First-principles data

MGGAC run on C12H7NO3 (space group P-1), at 3 GPa finished: calculated smallest direct gap = 2.180 eV
HSEsol run on SnNiPd2 (space group P4/mmm) finished: volume = 14.4 Å³/atom
optB88-vdW run on WSe3 (tungsten triselenide) (space group P-421m) (remark: doubtful: it includes the strain energy of another functional's geometry) finished: energy relative to the P4/mbm structure = 220.7 meV/atom
LDA+U run on cubic VBaO3 finished: density of states within about 0.2 eV of the Fermi level = 0.294 states/eV per atom, spin polarisation near the Fermi level = 100 %, largest spin moment on one atom = 1.130 μB
DFT (r2SCAN) run on SnNi7 (space group P-6m2), -3.6% biaxial strain in the (0001) plane finished: magnetic moment = 0.40 μB/atom
MS1 run on Rh3Mn2In (space group P4/mmm) (remark: doubtful: it includes the strain energy of another functional's geometry) finished: formation energy = -0.40 eV/atom
rVV10 run on BiCdI (space group P21/m) (remark: without LO-TO splitting) finished: highest zone-center phonon = 151 cm-1
hybrid DFT (HSE06) run on K2TeF2Cl4 (space group I4/mmm) finished: density = 2.642 g/cm³, mean distance to the nearest neighbour = 2.575 Å, lattice constant a = 7.264 Å
PET-MAD-S 1.6 (machine-learned potential) run on CdGa4Sb4Se (space group R3m) (remark: without LO-TO splitting) finished: highest zone-center phonon = 235 cm-1
PET-OMAD-S (machine-learned potential) run on Hf4N3 (space group C2/m), -3% biaxial strain in the (001) plane, other dimensions held finished: energy relative to the unstrained cell = 39.14 meV/atom, mean in-plane stress, positive in tension = -17.50 GPa
DFT (PBEsol) run on Al2NiAg2Ru3 (space group P4/mmm) finished: density = 9.495 g/cm³, mean distance to the nearest neighbour = 2.606 Å, lattice constant a = 2.768 Å, lattice constant c = 14.42 Å, mean distance from the Ag site to its 12 nearest neighbours = 2.800 Å
DFT (PBEsol) run on RhCaAs (space group P213) finished: volume = 21.2 Å³/atom
DFT (r2SCAN) run on Ag2Sb2MnSe6 (space group C2/m) finished: density of states within about 0.4 eV of the Fermi level = 0.384 states/eV per atom, spin polarisation near the Fermi level = 35.08 %, shear modulus (Hill average) = 21.09 GPa, Young's modulus (Hill average) = 55.26 GPa, largest spin moment on one atom = 4.289 μB, Poisson's ratio (Hill average) = 0.310
rev-vdW-DF2 run on Hf2TiSSe5 (space group P3m1), +1% biaxial strain in the (0001) plane finished: density of states within about 0.2 eV of the Fermi level = 0.135 states/eV per atom, energy relative to the unstrained cell = 1.784 meV/atom, mean in-plane stress, positive in tension = 1.302 GPa
DFT (r2SCAN) run on SnMo2ZrSe8 (space group P2/m) (remark: doubtful: it includes the strain energy of another functional's geometry) finished: formation energy = -0.62 eV/atom
HISS run on Al3Ru4Nb (space group Cmmm), +1.6% biaxial strain in the (100) plane finished: volume = 13.9 Å³/atom